First-principles data

According to r2SCAN meta-GGA, Nb<sub>3</sub>YO<sub>6</sub> (C2/m, #12) has a formation enthalpy of -2.81 eV per atom.
According to r2SCAN meta-GGA, W<sub>3</sub>Te (P4/nmm, #129) has a formation enthalpy of 0.18 eV per atom.
According to r2SCAN meta-GGA, AlCo<sub>3</sub>O<sub>6</sub> (R3, #146) has a formation enthalpy of -1.80 eV per atom.
At the r2SCAN meta-GGA level, AuCd<sub>2</sub>LiS<sub>4</sub> (Cmmm, #65) shows a formation enthalpy of -0.60 eV per atom.
According to r2SCAN meta-GGA, ZrAl<sub>2</sub>NiN<sub>4</sub> (C2/m, #12) has a formation enthalpy of -1.25 eV per atom.
According to GGA-PBEsol, MnFe (Pnma) has a formation enthalpy of -0.01 eV per atom.
According to r2SCAN meta-GGA, In<sub>2</sub>CuGeO<sub>6</sub> (P2<sub>1</sub>/m, #11) has a formation enthalpy of -1.60 eV per atom.
At the r²SCAN+rVV10 level, Al<sub>3</sub>BiTe<sub>3</sub> (Cm, #8) shows a formation enthalpy of -0.37 eV per atom.
According to r2SCAN meta-GGA, HfNbMn3Fe (P63mc) has a formation enthalpy of -0.08 eV per atom.
At the r²SCAN+U level, CoLiBr<sub>2</sub>F (C2/m, #12) shows a formation enthalpy of -1.64 eV per atom.
At the r²SCAN+rVV10 level, Ni<sub>3</sub>GeS<sub>5</sub> (P-1, #2) shows a formation enthalpy of -0.46 eV per atom.
At the r2SCAN meta-GGA level, Ir<sub>3</sub>Cr<sub>2</sub>Ti (P4/mmm, #123) shows a formation enthalpy of -0.48 eV per atom.